With r2SCAN+rVV10 with HSE06 band edges, we obtain for Fd-3m MgCu2(111) on P-62m CaAgAs(10-10) (remark: this method failed a lab check: a barrier's change between two metals on one substrate) an electron barrier of 0.12 eV and a hole barrier of -0.06 eV. Calculations on tetragonal Ce3Ir2B2N3 [I4/mmm, No. 139] with r2SCAN yield a field gradient Vzz (Ir) of 52.2 ×10²¹ V/m², a field gradient's asymmetry (Ir) of 0.00, a quadrupole coupling size (Ir) of 1029 MHz, a highest NQR line (Ir) of 515 MHz and a field gradient Vzz (B) of -0.90 ×10²¹ V/m². With r2SCAN, we obtain for hexagonal VCrIr6 [P-6m2, No. 187] a Neel temperature of 201 K, a mean field temperature of 289 K, a magnon bandwidth of 233 meV and a fastest magnon speed of 25 km/s. With SCAN, we obtain for body-centered cubic niobium metal an isotropic shear modulus of 16.8 GPa and an isotropic Young's modulus of 48.8 GPa. When it is measured, the shear modulus is 37.5 GPa (bcc) and the Young's modulus is 105 GPa (bcc). Calculations on tetragonal Zr2FeIr [P4/mmm, No. 123] with r2SCAN yield a field gradient Vzz (Ir) of -10.2 ×10²¹ V/m², a field gradient's asymmetry (Ir) of 0.00, a quadrupole coupling size (Ir) of 201 MHz and a highest NQR line (Ir) of 101 MHz. Calculations on monoclinic Ba(SCN)Cl [P21/m, No. 11] (at 300 kelvin) with r2SCAN yield a lattice thermal conductivity within one 100 nm grain (b) of 1.3 W/(m K). With r2SCAN, we obtain for orthorhombic Sr3Pt2Sn7 [Cmmm, No. 65] a field gradient Vzz (Pt) of -4.16 ×10²¹ V/m² and a field gradient's asymmetry (Pt) of 0.14. Calculations on tetragonal Cs2US2Cl2 [I4/mmm, No. 139] with r2SCAN+rVV10 yield a quadrupole coupling size (S) of 0.693 MHz, a highest NQR line (S) of 0.347 MHz, a field gradient Vzz (Cl) of 2.70 ×10²¹ V/m², a field gradient's asymmetry (Cl) of 0.27, a quadrupole coupling size (Cl) of 5.34 MHz and a highest NQR line (Cl) of 2.70 MHz. Calculations on the point defect O_i in rhombohedral KTlO2 [R-3m, No. 166] with r2SCAN with HSE06 band edges yield a unpaired electrons (charge +2) of 2. With r2SCAN with HSE06 band edges, we obtain for the point defect H_i in trigonal barium metatantalate [P-31m, No. 162] (optimal growth conditions for forming the defect) a formation energy with Fermi level in mid gap of 0.56 eV. Calculations on V3PtBe8 [P3m1] with r2SCAN yield a field gradient Vzz (Pt) of 0.09 ×10²¹ V/m² and a field gradient's asymmetry (Pt) of 0.00. Calculations on electron carriers in rhombohedral TlDyS2 [R-3m, No. 166] with HSE06 yield a Seebeck coefficient at 600 K (doping 1e+18 per cm³) of -679 μV/K, a Seebeck coefficient at 600 K (doping 1e+19 per cm³) of -481 μV/K, a Seebeck coefficient at 600 K (doping 1e+20 per cm³) of -285 μV/K and a Seebeck coefficient at 600 K (doping 1e+21 per cm³) of -118 μV/K. With r2SCAN with HSE06 band edges, we obtain for the point defect Bi_Nd in tetragonal NdBi2O4Br [P4/mmm, No. 123] (optimal growth conditions for forming the defect) a formation energy with Fermi level in mid gap of 0.02 eV. With r2SCAN, we obtain for tetragonal IrCuZn2 [P4/mmm, No. 123] a field gradient Vzz (Ir) of 8.85 ×10²¹ V/m², a field gradient's asymmetry (Ir) of 0.00, a quadrupole coupling size (Ir) of 175 MHz and a highest NQR line (Ir) of 87.3 MHz. Calculations on Rh2IrAu [P4/mmm] with r2SCAN yield a field gradient Vzz (Au) of 5.77 ×10²¹ V/m², a field gradient's asymmetry (Au) of 0.00, a quadrupole coupling size (Au) of 76.3 MHz and a highest NQR line (Au) of 38.2 MHz. Calculations on trigonal SrMg2CoH8 [P-3m1, No. 164] with r2SCAN yield a states at Fermi level of 0.12 per eV per atom and an unenhanced Sommerfeld coefficient of 3.4 mJ/(mol K²).